Calculated properties

near-interface Ga_Al in an a-Al2O3/a-In3GaZn2O8 stack, d = 1.2 Å from interface 2 into a-Al2O3, local coordination 4 × O / HISS (remark: one site in one model; shallow levels aren't counted) / Fermi-level-independent charge state in the band gap of amorphous In3GaZn2O8: 0.00 e
interstitial zinc near the interface between amorphous HfO2 and the underlying amorphous In3GaZn2O8, 2.9 Å into the amorphous HfO2 from interface 2, bonded to 5 O at charge +2 / TASK (remark: one site in one model; shallow levels aren't counted) / Fermi-level-independent charge state in the band gap of amorphous In3GaZn2O8: 2 e